Simulation summary

Q: What does B3LYP-D4/C-PCM with no outer waters give for [Sc(OH)<sub>4</sub>(H<sub>2</sub>O)<sub>2</sub>]⁻ dissolved in water (distorted octahedral, singlet)?
A: The shortest bond length from Sc to hydroxide is 2.001 Å, the longest bond length from Sc to hydroxide is 2.085 Å, the shortest bond length from Sc to water is 2.426 Å and the longest bond length from Sc to water is 2.435 Å.